DFT results

F8 Mo1 Rb1 Sn2 [P-1] / r²SCAN+U / V/N: 18 Å³ per atom
Mg3Ni2Sn2 [R-3m] / r2SCAN meta-GGA (remark: metallic, and in good metals electrons carry most of the heat) / ratio of bulk modulus to shear modulus: 2.60 / speed of sound (longitudinal): 4.51 km/s / shear-wave speed cs: 2.28 km/s / vm: 2.55 km/s / Debye characteristic temperature: 291 K / minimum phonon thermal conductivity: 0.74 W/(m K)
Pb3TcO6 [Cmc21] / r²SCAN+rVV10 / ΔE to next VB (same spin): 0.00 eV
Ag1 Cd1 F4 [I4/mcm] / r²SCAN shifted to the HSE06 gap / ordinary refractive index at 589 nm: 1.72 / refractive index along the c axis at 589 nm: 1.88
Co1 F5 Sb1 [C2/c] / HSE06 hybrid DFT / magnitude of the largest Co magnetic moment within atomic spheres: 2.62 Bohr magnetons
Rb3USe4 [P2/c] / r²SCAN+rVV10 / mean net atomic charge of Rb from Bader analysis: 0.79 e / mean net atomic charge of U from Bader analysis: 2.03 e / mean net atomic charge of Se from Bader analysis: -1.10 e
O2 S2 Sn1 Sr2 [C2/m] / r2SCAN meta-GGA / valence-band hole effective mass at an angle of 2° to c: 0.57 m_0 / mh* along b: 2.6 m_0 / mh* (2° from a*): 13 m_0
PtSi [R-3m] / r2SCAN meta-GGA / L* (CIELAB colour): 81 / color coordinate a*: -1 / yellowness (b*): 9 / C* (CIELAB color): 9
CsTeF5 (cesium pentafluorotellurate(IV)) [Pnma] / r2SCAN meta-GGA / conduction-band effective mass: 1.10 m_0
Bi4 O11 V2 [P1] / r²SCAN+rVV10 / VB1–VB2 splitting: 0.19 eV
Ba1 Ga1 Sc1 [P4/nmm] / r2SCAN meta-GGA (remark: metallic, and in good metals electrons carry most of the heat) / ratio of bulk modulus to shear modulus: 1.78 / speed of sound (longitudinal): 3.69 km/s / shear-wave speed cs: 2.09 km/s / vm: 2.32 km/s / Debye characteristic temperature: 220 K / minimum phonon thermal conductivity: 0.44 W/(m K)
Sn1 Sr2 Zn2 [C2/m] / r2SCAN meta-GGA / N(EF): 0.32 per eV per atom
Cl4 Hg1 In1 Tl1 [C2/m] / r²SCAN+rVV10 / E_form: -1.1 eV per atom
CoIr [Pmmn] / r2SCAN meta-GGA / bulk modulus: 279 GPa
Al1 F6 Hg1 Tl1 [Imma] / r2SCAN meta-GGA / mean net atomic charge of Tl from Bader analysis: 0.93 e / mean net atomic charge of Hg from Bader analysis: 1.36 e / mean net atomic charge of Al from Bader analysis: 2.64 e / mean net atomic charge of F from Bader analysis: -0.82 e
Cu8 S4 Te1 [Cm] / r2SCAN meta-GGA / V/N: 18 Å³ per atom
Ba6Si2I3Cl [C2/m] / r²SCAN+rVV10 / Drude plasma energy ħΩ_p: 0.37 eV / RMS Fermi velocity: 1.53 ×10⁵ m/s / ρ·λ: 611 ×10⁻¹⁶ Ω m² / lowest free-carrier plasma energy: 0.08 eV / largest intraband plasma frequency: 0.53 eV / ρλ along the most favorable axis: 296 ×10⁻¹⁶ Ω m²
Al1 O8 Rb1 Si3 [P-1] / r2SCAN meta-GGA / VB1–VB2 splitting: 0.08 eV
Ac1 Rb1 Te3 Zn1 [P21/m] / r²SCAN+rVV10 / V/N: 40 Å³ per atom
As2 Hg1 Na4 [R-3m] / r²SCAN+rVV10 / formation energy relative to the convex hull: 0.0 meV per atom / cohesive energy (E_coh): 2.12 eV per atom / mass density: 3.80 g cm⁻³ / formation enthalpy with spin-orbit coupling: -0.506 eV per atom
Ir8 Nb1 [I4/mmm] / r2SCAN meta-GGA / Drude plasma energy ħΩ_p: 5.63 eV / RMS Fermi velocity: 4.86 ×10⁵ m/s / ρ·λ: 8.54 ×10⁻¹⁶ Ω m² / lowest free-carrier plasma energy: 5.28 eV / largest intraband plasma frequency: 6.29 eV / ρλ along the most favorable axis: 6.77 ×10⁻¹⁶ Ω m²
Au2 I4 Mn1 [I-42m] / r²SCAN+U+rVV10 / ΔE to next VB (same spin): 0.00 eV
Ag1 Cs2 O4 Pt1 [Amm2] / r2SCAN meta-GGA / ΔE to next VB (same spin): 0.20 eV
Ba4SrCa8 [R-3m] / r2SCAN meta-GGA / mean Bader atomic volume of barium: 45.1 Å3 / mean Bader atomic volume of strontium: 33.8 Å3 / mean Bader atomic volume of calcium: 53.9 Å3
Ba1 Mn6 O12 [C2/m] / r²SCAN+U / slope of Eg versus pressure: 0.0 meV/GPa / computed band-gap deformation potential dE_g/d ln V: 0.00 eV / slope of ln(magnetic moment) vs. ln(volume): 0.32 / B: 134 GPa
C28H20N4O10 [P-1] / r²SCAN+rVV10 / computed band gap Eg: 1.0 eV
Sr3MgRh2O9 [P-3m1] / r2SCAN meta-GGA / E_form: -2.1 eV per atom
F1 Mn1 O1 [Imma] / r²SCAN+U / largest spin magnetic moment in an atom-centered sphere: 3.29 Bohr magnetons
C10H14F6N2O4V2 [P-1] / r²SCAN+rVV10 shifted to the HSE06 gap / refractive index at 589 nm in a direction 47° from the a axis: 1.56 / 589 nm refractive index along an indicatrix axis inclined at 37° to b: 1.76 / refractive index at 20° from [001] at a wavelength of 589 nm: 1.88
La3Pd7As4 [C2/m] / r2SCAN meta-GGA / optical reflectivity R at 450 nm: 46 % / optical reflectivity R at 550 nm: 44 % / optical reflectivity R at 633 nm: 48 % / optical reflectivity R at 650 nm: 48 %
Ge1 Sb2 Sr2 [P21/c] / r²SCAN+rVV10 shifted to the HSE06 gap / n∞: 3.60 / high-frequency dielectric constant ε∞: 13.0 / n(589 nm): 3.58 / zero-frequency electronic birefringence Δn(0): 0.432 / birefringence Δn at 589 nm: 0.240 / direct optical absorption onset E_onset at 1 μm⁻¹: 1.16 eV
Pt4 Ti2 Zn3 [C2/m] / r2SCAN meta-GGA / mean net atomic charge of Ti from Bader analysis: 1.58 e / mean net atomic charge of Pt from Bader analysis: -1.06 e / mean net atomic charge of Zn from Bader analysis: 0.36 e